crystal; space group; case; method; remark; result
wurtzite ZnO; P63mc; C on O's site, charge +1, spin 3/2, about C3v symmetry, nucleus: Zn with 3 O at 1.93 to 1.94 Å and 1 C at 2.14 Å, 2.14 Å from the atom with the most spin, mean of 3 alike; DD-PBE0 on HSE06 geometries; this charge is never the stable one; "quadrupole coupling eQVzz/h of ⁶⁷Zn 32.7 MHz; net spin on the atom (in its Voronoi cell) 0.111 electrons"
InGaZnO4 (indium gallium zinc oxide); P2/m, monoclinic; F-Li pair (F_O–Li_Zn), Ga and Zn ordered in rows, charge +2, spin 1, on the O site with 3 In and 1 Zn at a mean 2.12 Å, about C1 symmetry, nucleus: Zn with 4 O at 1.93 to 1.99 Å, 2.55 Å from the atom with the most spin; HSE06; -; "quadrupole coupling eQVzz/h of ⁶⁷Zn -6.87 MHz; field-gradient asymmetry η 0.38; net spin on the atom (in its Voronoi cell) 0.008 electrons; net s spin on the atom (in its PAW sphere) -0.005 electrons; net p spin on the atom (in its PAW sphere) -0.005 electrons; net d spin on the atom (in its PAW sphere) 0.018 electrons"
c-Si; -; As-Zn pair (As_Si–Zn_Si), charge 0, spin 1/2, about Cs symmetry, nucleus: Zn with 3 Si at 2.34 to 2.42 Å and 1 As at 2.45 Å, part of the defect, 2.41 Å from the atom with the most spin; PBEsol on HSE06 geometries; -; "quadrupole coupling eQVzz/h of ⁶⁷Zn -21.4 MHz; net spin on the atom (in its Voronoi cell) 0.086 electrons"